Calculated properties

At the r2SCAN level, monoclinic ReSrO$_3$ (110) (space group C2/m, no. 12) (15.6 Å film) shows a γ$_{surf}$ of 0.87 J/m². According to rev-vdW-DF2, a nanosheet of trigonal ordered InTe$_{0.5}$Se$_{0.5}$ (space group P$\bar{3}$m1, no. 164) (2 layers) has a CBM depth below vacuum of 4.96 eV.